CuMnF4 in Cmmm by PBE+U -> volume 12.6 Å³ per atom
rhombohedral In₂GaAlO₆ in R3 by PBE+D3(BJ) (remark: doubtful) -> hole mass (harmonic mean over directions) 1.979 m_e
rhombohedral ScAl₂InO₆ in R3 by r²SCAN -> mean electron effective mass 0.44 electron masses
trigonal In₃Ga₂AlP₆ in P3m1 by GFN1-xTB (tight binding) -> shear modulus (Hill average) 30.37 GPa, Young's modulus (Hill average) 79.57 GPa, elastic constant C11 110.1 GPa, elastic constant C12 49.52 GPa, elastic constant C13 41.59 GPa, elastic constant C33 145.5 GPa
orthorhombic AlPb₂TaO₆ in Pmm2 by PBE -> volume 12.6 Å³ per atom
monoclinic Mg₄HfSiO₈ in C2/m, -1% strain applied along the [010] axis by PBE -> calculated smallest direct gap 3.405 eV
LaBa3Ru2O9 in P63/mmc by HSE06 -> net magnetic moment 0.33 μB per atom
RbC8 in P6/mmm, +3% biaxial strain in the (0001) plane, other dimensions held by PBEsol -> density of states within about 0.2 eV of the Fermi level 0.233 states/eV per atom, energy relative to the unstrained cell 45.93 meV/atom, mean in-plane stress, positive in tension 17.66 GPa
tetragonal MoCoNi in I4mm by PBEsol -> volume 11.9 Å³ per atom
CsPbI3 in I4/mcm by HSE06@PBE -> calculated band gap 2.05 eV
cubic Sr₂TiNbO₆ in Fm-3m, +1.5% [110] uniaxial strain, lateral dimensions fixed by PET-MAD-S 1.6 (machine-learned potential) -> energy relative to the unstrained cell 2.644 meV/atom, uniaxial stress, positive in tension 4.412 GPa
trigonal ScAl₃N₄ in P3m1 by GW (G₀W₀@PBE) -> calculated smallest direct gap 4.462 eV
orthorhombic Ti₂N₂O in Cmc2₁ by PBE -> longest distance from N to its first shell of neighbours 1.929 Å
hexagonal Pt₄MgPb in P-6m2, at p = 10 GPa by LDA -> density of states within about 0.2 eV of the Fermi level 0.349 states/eV per atom
orthorhombic Cu₂FeSiTe₄ in Fmm2, (001) biaxial strain, ε∥ = +1.6%, ε⊥ = 0 by PBE+U -> calculated band gap 0.36 eV
InNa7O4 in Cmmm by SevenNet-l3i5 (machine-learned potential) (remark: without LO-TO splitting) -> highest zone-center phonon frequency 329 cm⁻¹